Calculated properties

## ZrPd₆Bi in P4/mmm, neutral Zr antisite on the Pd site (next to 8 Pd and 4 Zr), pure-element reservoirs, 32-atom supercell
PET-MAD-S 1.6 (machine-learned potential) results
defect formation enthalpy ΔH_f: 0.8 eV

## MnPt₇Ge₂Bi₂ in I4/mmm, neutral interstitial N, pure-element reservoirs, 24-atom supercell
r2SCAN results
defect formation enthalpy ΔH_f: 1.8 eV

## Y2Pt3CuGe4 in P-4m2, neutral Ge vacancy (site 1 of 3), 30-atom cell, from the pure elements
PBEsol results
defect formation enthalpy ΔH_f: 1.2 eV

## Hf₅Se₄ in I4/m, neutral missing Hf atom (13-fold site), supercell of 27 atoms, under hafnium-rich conditions
LDA results
remark: doubtful: it includes the strain energy of another functional's geometry
defect formation enthalpy ΔH_f: 1.8 eV

## Ga₇P₂As₂Sb₃ in Cm, neutral Ga antisite on the Sb site (site 2 of 3), pure-element reservoirs, 28-atom supercell
r2SCAN results
remark: doubtful
defect formation enthalpy ΔH_f: 1.2 eV

## InGaAl₂N₄ in P4̄2c, neutral missing Ga atom, pure-element reservoirs, 32-atom supercell
vdW-DF-cx results
remark: doubtful: it includes the strain energy of another functional's geometry
defect formation enthalpy ΔH_f: 7.4 eV

## Zn₈S₃Se₅ in R3m, neutral missing S atom (site 1 of 3), pure-element reservoirs, 48-atom supercell
HSE06 results
defect formation enthalpy ΔH_f: 4.0 eV

## gunningite (H₂ZnSO₅), neutral missing O atom (next to 1 H and 1 S), pure-element reservoirs, 36-atom supercell
MACE-MPA-0 (machine-learned potential) results
defect formation enthalpy ΔH_f: 3.0 eV

## Y₆ScAlN₈ in P2/m, neutral Sc self-interstitial, pure-element reservoirs, 32-atom supercell
r2SCAN+D3(BJ)-ATM results
defect formation enthalpy ΔH_f: 0.6 eV

## AuInSn in F-43m, neutral In-on-Au antisite, 24-atom cell, from the pure elements
r2SCAN results
defect formation enthalpy ΔH_f: 1.1 eV

## MnO2 in Pnnm, neutral Li interstitial, 24-atom cell, from the pure elements
r2SCAN results
remark: doubtful: it includes the strain energy of another functional's geometry
defect formation enthalpy ΔH_f: -2.0 eV

## PbCd₇S₈ in Amm2, neutral missing Cd atom (site 3 of 4), pure-element reservoirs, 32-atom supercell
r2SCAN+rVV10 results
remark: doubtful: it includes the strain energy of another functional's geometry
defect formation enthalpy ΔH_f: 3.0 eV